Calculations on a Sb-on-O antisite defect in anti-Ruddlesden-Popper Ca4Sb2O with r2SCAN+rVV10 with HSE06 band edges (remark: further charges may be stable) yield a trap level Et − Ev (+2/+3) of 0.65 eV, a trap depth Ec − Et (+2/+3) of 0.90 eV, a trap level Et − Ev (−1/+2) of 0.72 eV and a trap depth Ec − Et (−1/+2) of 0.82 eV.
With hybrid DFT (HSE06), we obtain for La on Ca's site in Ca3WO6 (P21/c) (site 4e at 0.23 0.06 0.74) (remark: further charges may be stable) a trap level Et − Ev (0/+1) of 4.24 eV and a trap depth Ec − Et (0/+1) of 0.50 eV.
With hybrid DFT (HSE06), we obtain for Cu vacancy in CuScSb2S5 (Cmc21) a trap level Et − Ev (−1/0) of 0.03 eV and a trap depth Ec − Et (−1/0) of 1.55 eV.
With r2SCAN with HSE06 band edges, we obtain for the Se vacancy in beta-Ga2Se3 (Wyckoff position 4a (0.13, 0.41, 0.36)) a trap level Et − Ev (0/+2) of 0.15 eV, a trap depth Ec − Et (0/+2) of 1.96 eV, a trap level Et − Ev (−1/0) of 1.79 eV, a trap depth Ec − Et (−1/0) of 0.31 eV, a trap level Et − Ev (−2/−1) of 1.85 eV and a trap depth Ec − Et (−2/−1) of 0.26 eV.
Calculations on a Br substitutional on Se in monoclinic Sn2P2Se6 (P21/c) (4e site (0.1, 0.19, 0.94)) with r2SCAN+rVV10 with HSE06 band edges yield a trap level Et − Ev (−1/+1) of 0.97 eV and a trap depth Ec − Et (−1/+1) of 0.74 eV.
Calculations on a S interstitial in monoclinic RbIn5S8 (C2/m) with DD-RSH-CAM (remark: further charges may be stable) yield a trap level Et − Ev (+2/+4) of 0.63 eV, a trap depth Ec − Et (+2/+4) of 2.11 eV, a trap level Et − Ev (0/+2) of 1.48 eV and a trap depth Ec − Et (0/+2) of 1.26 eV.
Calculations on Si vacancy in Ca5Si2N6 (C2/m) (site 4i at 0.33 0 0.43) with hybrid DFT (HSE06) yield a trap level Et − Ev (+1/+2) of 1.60 eV and a trap depth Ec − Et (+1/+2) of 2.12 eV.
Calculations on a Mg substitutional on Y in triclinic Y3CuO6 (P-1) (lattice site 2i, frac. coords [0.39, 0.47, 0.73]) with r2SCAN with HSE06 band edges (remark: further charges may be stable) yield a trap level Et − Ev (−1/+1) of 1.12 eV and a trap depth Ec − Et (−1/+1) of 1.14 eV.
With r2SCAN with HSE06 band edges, we obtain for Cl on O's site in CaAs2O6 (P-31m) a trap level Et − Ev (0/+1) of 4.50 eV, a trap depth Ec − Et (0/+1) of 1.21 eV, a trap level Et − Ev (−1/0) of 4.63 eV and a trap depth Ec − Et (−1/0) of 1.08 eV.
Calculations on a C substitutional on O in orthorhombic BeSeO3·H2O (P212121) (Wyckoff position 4a (0.21, 0.83, 0.88)) with hybrid DFT (HSE06) yield a trap level Et − Ev (−2/−1) of 3.59 eV and a trap depth Ec − Et (−2/−1) of 2.98 eV.
With PBE0, we obtain for an Al–S defect pair (Al_Si–S_O) in α-quartz SiO2 (P3221) a trap level Et − Ev (+1/+2) of 2.00 eV, a trap level Et − Ev (0/+1) of 2.20 eV and a trap level Et − Ev (−1/0) of 3.41 eV.
Calculations on Sb on In's site in Ba2InSbSe5 (Cmc21) with hybrid DFT (HSE06) (remark: further charges may be stable; By its imaginary polar vibration the perfect crystal would distort at 0 K, and these numbers are for the undistorted form) yield a trap level Et − Ev (+1/+2) of 0.47 eV, a trap depth Ec − Et (+1/+2) of 1.01 eV, a trap level Et − Ev (0/+1) of 0.53 eV and a trap depth Ec − Et (0/+1) of 0.95 eV.